Calculated properties

Compound  System  Theory  Remark  Segregation energy from the film center, negative if favorable [eV per Sr]
free-standing (111) slab of monoclinic (P21/c) ZrO$_2$ with 6 cation layers  Zr-site Sr doping in the outermost metal layer, 1 Sr and 1 vacant O site per 49 Å² of film, uncapped  LDA on r²SCAN+rVV10 geometries  the same calculation in r2SCAN+rVV10 missed its lab check  -1.917